| formula | symmetry | system | theory | remark | result | measured |
|---|---|---|---|---|---|---|
| fcc palladium | - | - | LDA | - | bulk modulus 234 GPa | bulk modulus 195 GPa (fcc, 0 K) |
| InGa3O6 | R3, No. 146 | +0.75% uniaxial strain along [0001] | PBEsol | - | lattice constant a 5.122 Å; c-axis length 13.78 Å; density 6.683 g/cm³; mean distance to the closest neighbouring atom 1.957 Å; distance from indium to the closest atom in its first coordination shell 2.084 Å; first-shell In bond distance (max.) 2.261 Å | - |
| CdZnTe2 | R3m, No. 160 | +1% biaxial strain in the (0001) plane | HSE06@PBE | - | calculated band gap 1.32 eV | - |
| ZrTi2PdSi4 | Pmmm, No. 47 | - | LDA | - | near-Fermi-level density of states (DOS, window half-width ≈ 0.2 eV) 0.628 states/eV per atom | - |
| Hf4Zr3N7 | R-3m, No. 166 | +1% uniaxial strain along [0001] | PBEsol | - | near-Fermi-level density of states (DOS, window half-width ≈ 0.4 eV) 0.301 states/eV per atom; strain energy per atom 1.205 meV per atom; stress along the uniaxial loading direction (positive for tension) 3.400 GPa | - |
| Fe2Co2PtNi | P4mm, No. 99 | - | SevenNet-0 (machine-learned potential) | - | cell volume per atom 12.1 Å^3/atom | - |
| Pt3Al | Pm-3m, No. 221 | on the lattice of Pt3Ga | RPBE+SOC | - | near-Fermi-level density of states (DOS, window half-width ≈ 0.2 eV) 0.671 states/eV per atom; mean carrier speed at the Fermi energy 3.420 10⁵ m/s | - |
| HgZnS2 | P6_3mc, No. 186 | +1.6% uniaxial strain along [11-20] | r2SCAN | without LO-TO splitting | top zone-centre optical mode 331 cm^-1 | - |